First-principles data

Ag1 H6 Rb2 Rh1 in P-3m1 (-1.5% biaxial strain in the (0001) plane) was studied in DFT (LDA), where its volume equals 14.6 Å³/atom.

Within DFT (LDA), LaHgAsO in P4/nmm is found to have a volume of 19.6 Å³/atom.

Within DFT-PBEsol, Al1 N3 Sc2 in Immm (-1.5% uniaxial strain along [001]) is found to have a volume of 10.2 Å³/atom.

Al1 Au1 in P-6m2 was studied in DFT (LDA), where its volume equals 17.9 Å³/atom.